Relaxed structures from a DFT study of the gas-phase protolysis Mo(NH2)F5 + NH3 → Mo(NH2)2F4 + HF

They can include metastable forms and fragments. Learned potentials proposed many of the starting structures.

The reactants' complex (5 F, 5 H, 1 Mo and 2 N atoms, singlet), relaxed in ωB97X-D3(BJ):
13
pbc="F F F"
Mo -0.095 -0.411 -0.156
F -0.352 -2.06 -1.014
F 1.561 -0.757 0.588
F -1.462 0.534 -0.967
F 0.81 -0.289 -1.83
F -0.447 0.651 1.405
N -1.154 -1.484 1.004
H -1.434 -2.425 0.765
H -1.466 -1.127 1.897
N 0.898 1.623 -0.383
H 0.471 2.091 -1.177
H 1.881 1.471 -0.588
H 0.79 2.183 0.457
